Computed values

| Compound | System | Functional | Remark | Core-level C 1s binding-energy shift (relative to C bonded to H, 2 C and Hf in gaseous Hf(MeCp)2Me(OMe), 1.42, 1.42 and 2.50 Å from its heavy neighbours) [eV] | Initial-state part of the C 1s shift (relative to C bonded to H, 2 C and Hf in gaseous Hf(MeCp)2Me(OMe), 1.42, 1.42 and 2.50 Å from its heavy neighbours) [eV] | Final-state (screening) part of the C 1s shift (relative to C bonded to H, 2 C and Hf in gaseous Hf(MeCp)2Me(OMe), 1.42, 1.42 and 2.50 Å from its heavy neighbours) [eV] |
|---|---|---|---|---|---|---|
| (101)-oriented α-cristobalite SiO₂ with a single-silanol surface concentration of 4.9 × 10¹⁴ cm⁻² | C atom (in C7H11HfO2; bonded to H, 2 C and Hf; one of 4 alike) of the adsorbed product of the step O-Hf(MeCp)2(OMe)* + H2O → O-Hf(MeCp)(OH)(OMe)* + MeCpH (earlier: Hf(MeCp)2Me(OMe) binds at O-H and loses Me as CH4), θ = 0.61 nm⁻² | r²SCAN ΔSCF on r²SCAN+rVV10 geometries | not checked against measurements; the product may have lower forms | 0.64 | 0.99 | -0.35 |